DFT results

[SevenNet-l3i5 (machine-learned potential)] CrNbGe in #156 (remark: doubtful: it relaxed to a cell whose proportions differ from the given one's by over 8%; without LO-TO splitting): highest optical phonon frequency at Γ = 296 cm-1